bare (0001) β-Si3N4, C atom (bonded to H and 2 C; one of 4 alike) of intact adsorbed ZrCp(NMe2)3, surface coverage 0.67 nm⁻² by r2SCAN+rVV10 (remark: the surface is metastable, as it has a lower form; partly dissociated, with a bond stretched by over 18%) => C–H bond length 1.08 Å, d_min(C–C) 1.37 Å, upper end of the C–C bond-length range 1.43 Å, height z (z = 0 at the top heavy atom of the adsorbate-free surface) 5.3 Å
Ru(0001)-(1×1)-H with H in all fcc hollows, C atom (in a molecule with no bond to the surface; bonded to H and 2 C; one of 5 alike) of intact adsorbed PhSH, surface coverage 0.99 nm⁻² by r2SCAN+rVV10 => C–H bond length 1.08 Å, d_C-C 1.39 Å, height z (z = 0 at the top heavy atom of the adsorbate-free surface) 3.7 Å